Computed values

Compound  Symmetry  Theory  Volume [Å3/atom]
MgY2Te4  R-3m  rev-vdW-DF2  31.8